Simulation summary

We ran r2SCAN ΔSCF on r2SCAN+rVV10 geometries on a surface In atom (bonded to 5 O, and to Cl of the adsorbate; 1.3 Å below the adsorbate-free surface's top heavy atom) beside reacted HCl (split into Cl (on In) and H (on O)) on OH-terminated bixbyite In2O3(111) with a bridging OH density of 3.4 nm⁻² (0.56 nm⁻² coverage) (remark: its lab check passed, but had no case like this; other products may be lower) and found that its core-level In 3d5/2 binding-energy shift (relative to the substrate's own line) is 0.56 eV, its initial-state part of the In 3d5/2 shift (relative to the substrate's own line) is 0.45 eV and its final-state (screening) part of the In 3d5/2 shift (relative to the substrate's own line) is 0.11 eV.
When an ordered monolayer of the alcohol C4H10O (R-OH → RO* + H*, R = butyl, H* on a surface anion) on pristine MgO(100) (grafting density 3.79 molecules/nm², 1 per simulation cell) is calculated with r2SCAN+rVV10 on rev-vdW-DF2 geometries (remark: this kind of calculation missed its lab check; such changes were mostly too negative; protons moved, so the layer isn't quite the equation's product), the change in work function on coating (the step in the vacuum level, with no band bending) is -0.35 eV.
We ran PBEsol on zirconium nitride (ZrN) (Fm-3m) (under (110)[001] shear, all other stress components relaxed) (remark: not checked against measurements; in r2SCAN an instability sets in before the peak) and found that its engineering shear strain at the peak stress is 40.9 %.
We ran r2SCAN on HSE06 geometries on Pd_Si in zinc-blende Si0.5Ge0.5 (F-43m) (atomically ordered alloy, Q = -1, spin state S = 1/2, point symmetry ≈ C1) (remark: not the lowest state that a search found; the ground state is unsure; sensitive to the k-mesh) and found that its net spin on all the Ge atoms is 0.49 electrons, its net spin on all the Pd atoms is 0.22 electrons and its net spin on all the Si atoms is 0.28 electrons.